Computed values

| Formula | Symmetry | expt. | Method | Energy of formation [eV per atom] |
|---|---|---|---|---|
| β-strontium monouranate | - | formation enthalpy = -1990.8 kJ/mol (β (orthorhombic), 298.15 K, solution calorimetry) | DFT (r2SCAN) | -3.43 |
| cubic Ti2RuBe | Fm-3m | - | DFT (r2SCAN) | -0.39 |
| tetragonal Tl2HgSiTe4 | P4/nbm | - | r²SCAN+rVV10 | -0.23 |
| tetragonal Mn5Fe3As4 | P-42m | - | DFT (PBE) | -0.15 |